Simulation summary

compound & symmetry & system & method & remark & result \\
\hline
Mo1 P1 & P-6m2, no. 187 & unsupported (11-20) film with a thickness of 1.13 nm, made, 7 atomic layers, with 5.6 Cl atoms/nm² adsorbed in an ordered layer on the top face & PBEsol + non-self-consistent spin-orbit coupling on rescaled r2SCAN geometries & functionals differ widely on its moments; run without spin, though it may be magnetic & density of states at the Fermi level (per atom of the conductor) 0.840 states/(eV atom) \\
Ni3Si & Pm-3m & antisite disorder, long-range order parameter 0.74, where 1 is ordered and 0 random, begun with parallel moments & r2SCAN on PBEsol geometries & this functional tends to overestimate metals' moments & density of states at the Fermi level 0.58 states/(eV atom); energy above the perfect crystal 0.091 eV/atom \\
Nb3Al & Pm-3n & free-standing 1.76 nm thick (100) film, 13 atomic layers, both faces Al/Nb-terminated & PBEsol on rescaled r2SCAN geometries & functionals differ widely on its moments & density of states at the Fermi level 1.23 states/(eV atom) \\
Rh1 Si1 & Pnma, no. 62 & O atoms randomly occupying interstitial sites, 12.0 per 100 lattice sites & LDA on PBEsol geometries & a cell changed shape, which a film might not allow & density of states at the Fermi level 0.33 states/(eV atom) \\
Ir1 Si1 & Pnma, no. 62 & unsupported (101) film with a thickness of 1.66 nm, made, 24 atomic layers, both faces Ir-terminated and cut 0.21 Å above the next Si layer & PBEsol on rescaled r2SCAN geometries & functionals differ widely on its moments & density of states at the Fermi level 0.419 states/(eV atom) \\
TaSi2 & P6222 & free-standing 0.78 nm thick (10-10) film, 11 atomic layers, both faces Si-terminated and cut 0.66 Å above the next Si layer & PBEsol on rescaled r2SCAN geometries & - & density of states at the Fermi level 0.430 states/(eV atom) \\
Al3 Sc1 & Pm-3m, no. 221 & unsupported (111) film with a thickness of 3.07 nm, made, 13 atomic layers, with 3.5 F atoms/nm² adsorbed in an ordered layer on the top face & PBEsol on rescaled r2SCAN geometries & - & density of states at the Fermi level (per atom of the conductor) 0.353 states/(eV atom) \\
Al1 Os1 & Pm-3m, no. 221 & freestanding nanowire (growth direction [111], diameter 0.45 nm), 6 atoms per repeat, as Al3Os3 & PBEsol on rescaled r2SCAN geometries & - & density of states at the Fermi level 0.739 states/(eV atom) \\